Simulation summary

HSE06 predicts that SrI2 (Fm-3m) has a theoretical E_gap of 4.0 eV.